Simulation summary

a (11-20)-oriented BeZnSe2 surface (No. 156) (5.8 Å film) was studied in DFT-PBE, where its avg. NN distance r_NN equals 2.251 angstrom, its distance between the top and bottom atomic planes of the slab equals 4.309 angstrom and its shortest nearest-neighbor distance equals 2.161 angstrom.

Within DFT-PBEsol, a (001)-oriented rutile SnO2 surface (No. 136) (6.4 Å film) is found to have an avg. NN distance r_NN of 1.990 angstrom, a distance between the top and bottom atomic planes of the slab of 5.127 angstrom and a shortest nearest-neighbor distance of 1.971 angstrom.